First-principles data

Q: What does EAM (force field) give for the (11-20) surface of PdAg3 (P-6m2) (8.4 Å film)?
A: The surface energy is 1.20 J/m2.

Q: What does PBEsol give for the (11-20) surface of InAlN2 (P3m1) (8.3 Å film)?
A: The surface energy is 1.52 J/m2.

Task: estimate the PBEsol result for the (010) surface of monoclinic NbTe$_2$ (C2/m) (7.3 Å thick film).
Answer: surface energy 0.78 J/m2

Q: What does PBEsol give for the (100) surface of Hf$_2$GeSi$_3$ (C2) (4.4 Å thick film)?
A: The surface energy is 1.68 J/m2.

Task: estimate the rigid-ion Morse (force field) result for the (001) surface of GeSiO$_4$ (P2$_1$/c) (9.4 Å thick film).
Answer: surface energy 2.05 J/m2

Task: estimate the PET-OMAD-S (machine-learned potential) result for the (11-20) surface of ZnSiN$_2$ (R3m) (9.2 Å thick film).
Answer: surface energy 1.15 J/m2

Q: What does PBEsol give for the (100) surface of NbAsP (C2/m) (4.0 Å thick film)?
A: The surface energy is 2.12 J/m2.

Q: What does PBE+D3(BJ) give for the (11-20) surface of CuPt-ordered In$_2$SbAs (9.1 Å thick film) (remark: doubtful: it includes the strain energy of another functional's geometry)?
A: The surface energy is 0.54 J/m2.